At the hybrid DFT (HSE06) level, AuGeP (P3m1) shows a volume of 18 Å³ per atom.